compound & space group & case & functional & remark & defect formation energy [eV] \\
\hline
Sc2PdAg & Fm-3m & neutral Pd vacancy, 32-atom cell, from the pure elements & MS-B86bl & doubtful: it includes the strain energy of another functional's geometry & 2.55 \\
AlAu3Ca2Zn4 & P-4m2 & neutral Al_Au (8-fold site), 30 atoms per supercell, pure elements as reference & r2SCAN & doubtful & 0.51 \\
Ga3InSb4 & P3m1 & neutral Va_Sb (site 4 of 4), 32 atoms per supercell, pure elements as reference & r2SCAN & doubtful & 2.11 \\
In2Ni3PdZr2 & P-4m2 & neutral Va_Ni (site 3 of 3), 32 atoms per supercell, pure elements as reference & GAM & doubtful: it includes the strain energy of another functional's geometry & 1.95 \\
strontium oxychloride (Sr4OCl6) & P6_3mc & neutral Va_Cl (4-fold site), 44 atoms per supercell, pure elements as reference & PET-OMat-S (machine-learned potential) & - & 4.24 \\
AgCu3 & P4/mmm & neutral Va_Ag, 32-atom host supercell, Cu-rich regime & PET-MAD-S 1.6 (machine-learned potential) & - & 1.16 \\
Ca2Mg3Zn & R-3m & neutral Zn-on-Mg antisite, 24-atom cell, from the pure elements & SevenNet-0 (machine-learned potential) & - & -0.16 \\
La2PtRhZn4 & Amm2 & neutral Va_La (13-fold site), 32 atoms per supercell, pure elements as reference & r2SCAN & - & 3.17 \\